First-principles data

optB88-vdW//rev-vdW-DF2 predicts that Mo(PhEt)2 adsorbed on Mo(110) precovered with 9.1 O per nm² (1.75 nm² cell, PhEt: ethylbenzene) (remark: the same calculation in rev-vdW-DF2 missed its lab check on clean surfaces; includes a transfer of charge that depends on the cell, and is probably overstated; it binds differently on the clean surface) has a change in adsorption energy from the clean surface (positive if weaker) of 0.03 eV.